Calculated properties

Nb4AuIn intermetallic [Cmmm] by PBEsol+SOC → transition temperature T_c calculated with μ* set to 0.10 1.3 K, transition temperature T_c calculated with μ* set to 0.16 0.26 K
Zr3C [R-3m] by r²SCAN → transition temperature T_c calculated with μ* set to 0.10 4.4 K, transition temperature T_c calculated with μ* set to 0.16 2.3 K
L21 GeNi2Zn by r²SCAN → transition temperature T_c calculated with μ* set to 0.10 2.6 K, transition temperature T_c calculated with μ* set to 0.16 1.1 K
rhombohedral Ni3Se2 [R32] by r²SCAN → transition temperature T_c calculated with μ* set to 0.10 0.00 K, transition temperature T_c calculated with μ* set to 0.16 0.00 K